Calculated properties

Cd3Hg2S4Se [I-4m2]
functional: LDA
remark: doubtful: it includes the strain energy of another functional's geometry
formation energy: -0.48 eV/atom

InGa3Al2N6(10-10) slab [P31m], t_film = 4.8 Å
functional: MVS
electron affinity: 3.83 eV

Sn6SiO8 [F-43m], point defect Bi(Sn), 8.33% Bi doping
functional: DD-r2SCANH
remark: doubtful: a hybrid seldom loses a moment, so this one has probably kept a false state from its start
calculated widest gap near the Fermi level: 1.134 eV
calculated gap between filled and empty levels: 0.000 eV
net spin moment of the cell: 0.000 μB
largest spin moment on one atom: 0.000 μB

SrCaAg [I4mm]
functional: PBEsol
bulk modulus: 25 GPa

Mn4Co8ZnIn3 [Pm-3m]
functional: PBEsol
magnetic moment: 1.02 μB/atom

PbSn2Te3(100) slab [Immm], t_film = 4.5 Å
functional: r2SCAN
ionization potential: 4.64 eV

ZrTi3Mn2 [P4/mmm]
functional: PBEsol
density of states within about 0.4 eV of the Fermi level: 1.179 states/eV per atom

Ga7Te10 [R32], neutral Ga vacancy (site 3 of 3), 34-atom cell
functional: r2SCAN
calculated widest gap near the Fermi level: 1.207 eV
calculated gap between filled and empty levels: 0.000 eV